{"compound": "Ru(0001) surface carrying 5.3 adsorbed fluorine atoms per nm², with no termination before adsorption", "system": "0.76 nm^2 surface supercell", "method": "r²SCAN+rVV10", "remark": "this method missed its lab check on level shifts", "work function change relative to the unmodified surface [eV]": 0.75}